tetragonal NpCuSbO (space group #129)
functional: MACE-MPA-0 (machine-learned potential)
arithmetic mean of the Voigt and Reuss shear moduli: 30.01 GPa
polycrystalline Young's modulus (Hill): 80.39 GPa
single-crystal elastic constant C11: 133.4 GPa
single-crystal elastic constant C12: 67.37 GPa
single-crystal elastic constant C13: 67.25 GPa
single-crystal elastic constant C33: 93.83 GPa